NaY2F7(01-12) (No. 166); r2SCAN meta-GGA; ionization potential: 9.1 eV
Ca2VO3 (P-3m1), (10-12) surface; r2SCAN+U; ionization potential: 2.0 eV
Bi2In4O9 (Pbam), (100) surface; r2SCAN meta-GGA; ionization potential: 5.0 eV
BaMnSe2 (Pnma), (101) surface; r2SCAN+rVV10; ionization potential: 4.8 eV
TlAsF6(11-20) (No. 148); r2SCAN+rVV10; ionization potential: 8.9 eV
Gd3CuO6(1-10) (No. 2); r2SCAN+U; ionization potential: 5.9 eV
double perovskite LiSm2OsO6(011); r2SCAN meta-GGA (remark: 4f levels left out); ionization potential: 3.7 eV
Ag4TeS5(001) (No. 2); r2SCAN+rVV10; ionization potential: 4.7 eV
scheelite-type YVO4 (I41/a), (001) surface; r2SCAN meta-GGA; ionization potential: 7.6 eV
BaPbTeO6(0001) (No. 149); r2SCAN meta-GGA; ionization potential: 4.7 eV
InSe2(100) (No. 14); r2SCAN+rVV10; ionization potential: 6.0 eV
Ti4SnO10(-111) (No. 2); r2SCAN meta-GGA; ionization potential: 7.9 eV